DFT results

With DD-RSH-CAM, we obtain for a Fe-for-Bi substitution (FeBi) in monoclinic BiSbTe3 (space group P2/m, no. 10) (atomically ordered alloy) (remark: a further charge may be stable; this method missed its lab check) a highest stable charge state of 0.00 e and a lowest stable charge state q of -1 e.
Calculations on an Er-for-Al substitution (ErAl) in monoclinic GaAl7N8 (space group Cm, no. 8) (chemically ordered alloy, 2a site, 4 N neighbors, mean bond length 1.90 Å) with r2SCAN with HSE06 band edges (remark: a further charge may be stable) yield a highest stable charge state of 1 e and a lowest stable charge state q of 0.00 e.
With DD-RSH-CAM, we obtain for Ba on Ga's site in luzonite Ga3AlAs4 (space group P-43m) (an ordered alloy) (remark: this method missed its lab check) a highest stable charge state of 1 e and a lowest stable charge state q of -1 e.
Calculations on an Au-for-Al substitution (AuAl) in cubic InAl3As4 (space group P-43m, no. 215) (atomically ordered alloy) with HSE (remark: a lower state may be missing) yield a highest stable charge state of 1 e.